{"compound": "RbK2H2F", "space_group": "I4/mmm", "method": "GGA-PBEsol", "Debye temperature ΘD from the average sound velocity [K]": 272.1}
{"compound": "V3C2", "space_group": "P4/mbm, #127", "method": "GGA-PBEsol", "Debye temperature ΘD from the average sound velocity [K]": 864.7}
{"compound": "Bi3Sr4Li4Sb", "space_group": "I4mm, #107", "method": "HSE06", "Debye temperature ΘD from the average sound velocity [K]": 224.1}
{"compound": "Mg2CeSi2", "space_group": "P4/mmm", "method": "GGA-PBEsol", "Debye temperature ΘD from the average sound velocity [K]": 444.3}
{"compound": "Zn2Al3GaSe8", "space_group": "R-3m", "method": "GGA-PBEsol", "Debye temperature ΘD from the average sound velocity [K]": 310.1}
{"compound": "ScTe2", "space_group": "Immm, #71", "method": "r²SCAN", "Debye temperature ΘD from the average sound velocity [K]": 235.8}
{"compound": "Mg3Pd2Au4Zn3", "space_group": "Imm2", "method": "SevenNet-0 (machine-learned potential)", "remark": "doubtful: it relaxed to a cell whose proportions differ from the given one's by over 8%", "Debye temperature ΘD from the average sound velocity [K]": 132.4}
{"compound": "ordered Ta0.5Nb0.5Mo", "space_group": "P4/mmm, #123", "method": "GGA-PBEsol", "Debye temperature ΘD from the average sound velocity [K]": 358.5}
{"compound": "Ca3SO5", "space_group": "Imm2, #44", "method": "GGA-PBEsol", "Debye temperature ΘD from the average sound velocity [K]": 466.2}
{"compound": "Sn2FeZr3Hf3", "space_group": "P-62m, #189", "method": "PET-OMat-S (machine-learned potential)", "Debye temperature ΘD from the average sound velocity [K]": 290.7}
{"compound": "YTeO", "space_group": "Cmce, #64", "method": "SevenNet-0 (machine-learned potential)", "Debye temperature ΘD from the average sound velocity [K]": 249.5}
{"compound": "Bi4GaIn3Ba4", "space_group": "P3m1, #156", "method": "PET-MAD-S 1.6 (machine-learned potential)", "Debye temperature ΘD from the average sound velocity [K]": 146.9}
{"compound": "GaIrGe2", "space_group": "Cmcm, #63", "method": "GGA-PBEsol", "Debye temperature ΘD from the average sound velocity [K]": 325.5}
{"compound": "SrCaPtAl", "space_group": "R3m", "method": "GGA-PBEsol", "Debye temperature ΘD from the average sound velocity [K]": 138.2}
{"compound": "AlNaSe2", "space_group": "I-42d, #122", "method": "GGA-PBEsol", "Debye temperature ΘD from the average sound velocity [K]": 189.1}
{"compound": "Ni4CuPt2Rh", "space_group": "I4/mmm, #139", "method": "MACE-MPA-0 (machine-learned potential)", "Debye temperature ΘD from the average sound velocity [K]": 380.4}